DFT results

formula & symmetry & system & theory & result \\
\hline
NbVI6 & P-31m & +1.5% uniaxial strain along [11-20] & rev-vdW-DF2 & density of states within about 0.2 eV of the Fermi level 0.909 states/eV per atom; spin polarisation near the Fermi level 6.98 %; largest spin moment on one atom 2.165 μB; energy relative to the unstrained cell 0.492 meV/atom; uniaxial stress, positive in tension 0.317 GPa \\
V₃Nb₃Ge₂Si & No. 189 & - & LDA & density of states within about 0.2 eV of the Fermi level 1.232 states/eV per atom; spin polarisation near the Fermi level -5.96 %; largest spin moment on one atom 0.189 μB \\
MgAu₂SnSe₄ & No. 82 & - & r²SCAN & volume 27.0 Å³ per atom \\
Na₂CuF₄ & No. 14 & (010) biaxial strain, ε = -1.2% & HSE06 & largest spin moment on one atom 0.813 μB \\
Ba₃SrSn₂O₈ & No. 38 & - & HSE06 & lattice constant a 5.844 Å; lattice constant b 5.843 Å; lattice constant c 13.11 Å; density 6.419 g/cm³; mean distance to the nearest neighbour 2.209 Å \\
CrMo₃C₂N₂ & No. 187 & - & MACE-MPA-0 (machine-learned potential) & lowest optical phonon at the zone centre (negative if imaginary) 95.88 cm⁻¹ \\
Ba₂ScNbO₆ & No. 38 & - & WC & mean electron mass 1.03 electron masses \\
C₆H₂₂Br₄N₂Sn & No. 2 & pressurized to 4 GPa & r²SCAN+D3(BJ) & longest distance from N to its first shell of neighbours 1.032 Å; change in volume -16.63 % \\